* CaZnTi2O6 (space group C2/c): r²SCAN Δa/a (%) per 1% ΔV/V 0.33, percent change in lattice parameter b per 1% change in volume 0.42, relative change in cell parameter c (%) for a relative volume change of 1% 0.24
* magnesium tetraboride (space group Pnma, No. 62): r²SCAN Δa/a (%) per 1% ΔV/V 0.50, percent change in lattice parameter b per 1% change in volume 0.29, relative change in cell parameter c (%) for a relative volume change of 1% 0.21
* SmNiGa2 (space group Cmmm, No. 65): r²SCAN Δa/a (%) per 1% ΔV/V 0.33, percent change in lattice parameter b per 1% change in volume 0.26, relative change in cell parameter c (%) for a relative volume change of 1% 0.41
* AgPb4O4Cl (space group P4/n, No. 85): r2SCAN+rVV10 Δa/a (%) per 1% ΔV/V 0.25, relative change in cell parameter c (%) for a relative volume change of 1% 0.51
* TlTmTe2 (space group R-3m, No. 166): r2SCAN+rVV10 Δa/a (%) per 1% ΔV/V 0.34, relative change in cell parameter c (%) for a relative volume change of 1% 0.32
* Cr2MoF8 (space group C2/m, No. 12): r2SCAN+U Δa/a (%) per 1% ΔV/V 0.45, percent change in lattice parameter b per 1% change in volume 0.18, relative change in cell parameter c (%) for a relative volume change of 1% 0.35
* Co6Al5Si (space group Cmmm): r²SCAN Δa/a (%) per 1% ΔV/V 0.35, percent change in lattice parameter b per 1% change in volume 0.35, relative change in cell parameter c (%) for a relative volume change of 1% 0.30
* YSiF7 (space group P21, No. 4): r²SCAN Δa/a (%) per 1% ΔV/V 0.06, percent change in lattice parameter b per 1% change in volume 0.68, relative change in cell parameter c (%) for a relative volume change of 1% 0.30
* Sr4Zr4O11 (space group Pm, No. 6): r²SCAN Δa/a (%) per 1% ΔV/V 0.28, percent change in lattice parameter b per 1% change in volume 0.44, relative change in cell parameter c (%) for a relative volume change of 1% 0.28
* TaSn2 (space group Fddd, No. 70): r²SCAN (remark: In frozen waves, with the same functional and other k-points, the mode nearest to the one at 37 cm⁻¹ lies at 51, so that frequency is doubtful) Δa/a (%) per 1% ΔV/V 0.37, percent change in lattice parameter b per 1% change in volume 0.29, relative change in cell parameter c (%) for a relative volume change of 1% 0.34
* ZnAl2GeN4 (space group I-42m, No. 121): r²SCAN Δa/a (%) per 1% ΔV/V 0.34, relative change in cell parameter c (%) for a relative volume change of 1% 0.33
* WMoSe4 (space group Cmm2): r2SCAN+rVV10 Δa/a (%) per 1% ΔV/V 0.08, percent change in lattice parameter b per 1% change in volume 0.79, relative change in cell parameter c (%) for a relative volume change of 1% 0.13